r²SCAN gives V2Ru3Zn (P4/mmm) a formation energy of -0.37 eV per atom.
r²SCAN predicts that Lu2Ge2O7 (C2/m) has a formation energy of -2.84 eV per atom.
MACE-MPA-0 (machine-learned potential) predicts that trigonal NaLiZnS₂ (P3m1) has a formation energy of -1.08 eV per atom.
rev-vdW-DF2 gives trigonal Zr₂SSe₂Te (P3m1) a formation energy of -1.35 eV per atom.